DFT results

Crystal & Symmetry & Case & Theory & E$_f$ [eV atom⁻¹] & measured \\
\hline
Ag2 Hg1 Se2 Sn1 Te2 & C2 & - & r²SCAN+rVV10 & -0.20 & - \\
Sr$_2$AlGe$_3$ & Pnma & - & r²SCAN+rVV10 & -0.60 & - \\
Fe$_2$CoPt$_5$ & P4/mmm & - & r²SCAN & -0.29 & - \\
Hf2SnN MAX phase & P63/mmc & - & r²SCANh & -1.09 & - \\
brownmillerite Ba$_2$In$_2$O$_5$ & - & - & r²SCAN+rVV10 & -2.38 & - \\
CaSc$_2$Se$_4$ & P2/m & - & HSEsol & -2.04 & - \\
Ni$_7$AsP$_2$ & Cc & - & r²SCAN & -0.28 & - \\
Ba5Nb2O9(O2) & C2/c & - & r²SCAN & -2.97 & - \\
olivine-type NaSmGeO$_4$ & - & - & HSE & -2.52 & - \\
HfNi$_2$Si$_2$ & I4/mmm & - & r²SCAN & -0.78 & - \\
Ti$_4$ZnN$_2$ & P6$_3$/mmc & - & r²SCAN & -1.25 & - \\
Mg(NO$_3$)$_2$ & Pa-3 & - & r²SCAN & -0.94 & formation enthalpy -790.21 kJ/mol (298 K) \\
ScSiS$_3$ & P-31m & - & r²SCAN & -1.39 & - \\
Pd$_3$Bi & Pmma & - & r²SCAN & -0.24 & - \\
Hf4N5 & C2/m & - & r²SCAN & -1.90 & - \\
MnSiB & P21/m & - & r²SCAN & -0.22 & - \\
LiScSeS & P3m1 & - & r²SCAN+rVV10 & -1.90 & - \\
Ag8Cd15Ga8SnS32 & P1 & - & r²SCANh & -0.73 & - \\
chalcopyrite CdSiP$_2$ & - & - & r²SCAN & -0.29 & formation enthalpy -108.8 kJ/mol \\
tetragonal Ru$_2$Ge$_3$ & - & - & r²SCANh & -0.40 & - \\
LiZn$_2$GaSe$_4$ & I-4 & - & r²SCAN+rVV10 & -0.92 & - \\
IrNb$_{15}$N$_{16}$ & Fmm2 & spin polarisation off & r²SCAN & -1.14 & - \\
NaAsS$_2$ & P2$_1$/c & - & r²SCANh & -0.72 & - \\
Sr$_6$Co$_4$O$_{13}$ & Cmmm & - & r²SCAN & -2.22 & - \\